Q: What does PBE give for lithium lanthanum yttrium arsenide (Li6LaYAs4) (P2/m)?
A: The mean distance d_avg of the 10 nearest atoms from the As site is 2.857 angstrom.